When the (Al_Si + Vac_O) complex in hafnon (hafnium silicate) (charge 0, Cs symmetry) is calculated with RPBE at r2SCAN's lattice, the mean Al–O distance (defect Al to 3 O neighbours) is 1.726 Å.
We ran r2SCAN meta-GGA on the (Al_Y + Vac_O) complex in C-type yttrium oxide (charge 0, C1 symmetry) and found that its mean Al–O distance (defect Al to 3 O neighbours) is 1.860 Å and its total spin moment m_spin is 0 μ_B.